| Compound | Space group | System | Functional | Remark | Result |
|---|---|---|---|---|---|
| TiSc5As6 | No. 12 | - | MACE-MPA-0 (machine-learned potential) | - | lowest optical phonon at the zone centre (negative if imaginary) 107.3 cm⁻¹ |
| NiCoIn2Sb2 | No. 160 | (11-20) facet, d_slab = 4.3 Å | HSE06 | doubtful: it includes the strain energy of another functional's geometry | surface energy 0.85 J/m² |